At the SCAN level, the point defect Zr<sub>i</sub>[0] in tetragonal Sc<sub>6</sub>ZrSe<sub>8</sub> in I4/mmm, no. 139 (30-atom cell, chemical potentials of the pure elements) (remark: doubtful: it includes the strain energy of another functional's geometry) shows a defect formation energy of 0.60 eV.
According to rev-vdW-DF2, the point defect Sb<sub>Ge</sub>[0] in orthorhombic Sr<sub>5</sub>Ge<sub>2</sub>Sb in Fmmm, no. 69 (32-atom cell, chemical potentials of the pure elements) (remark: doubtful: it includes the strain energy of another functional's geometry) has a defect formation energy of -0.62 eV.
At the optPBE-vdW level, the point defect V<sub>Cu</sub>[0] (site 2 of 2) in tetragonal TiCu<sub>3</sub>S<sub>4</sub> in I-42m, no. 121 (32-atom cell, chemical potentials of the pure elements) (remark: doubtful: it includes the strain energy of another functional's geometry) shows a defect formation energy of 1.27 eV.
At the HSE06 level, the point defect V<sub>Zn</sub>[0] (site 2 of 3) in monoclinic Mg<sub>3</sub>Cd<sub>2</sub>Zn<sub>3</sub>O<sub>8</sub> in Cm, no. 8 (32-atom cell, chemical potentials of the pure elements) (remark: doubtful: it includes the strain energy of another functional's geometry) shows a defect formation energy of 6.67 eV.